DFT results

Task: estimate the PBE0-D3(BJ) result for the gas-phase reaction SnMe3(CH2SiMe3) → SnMe3 + CH2SiMe3.
Answer: Sn-C distance to the leaving ligand in the reactant 2.155 Å, total Wiberg-Mayer bond order to the leaving ligand 0.85, relaxed force constant of the bond that breaks 202 N/m, Bader charge on the leaving ligand in the reactant -0.40 e and electronic dissociation energy to unrelaxed fragments 336 kJ/mol

Q: What does PBE0-D3(BJ) give for the gas-phase reaction Sn(iBu)Cl3 → SnCl3 + iBu?
A: The Sn-C distance to the leaving ligand in the reactant is 2.133 Å, the total Wiberg-Mayer bond order to the leaving ligand is 0.85, the relaxed force constant of the bond that breaks is 207 N/m, the Bader charge on the leaving ligand in the reactant is -0.19 e and the electronic dissociation energy to unrelaxed fragments is 306 kJ/mol.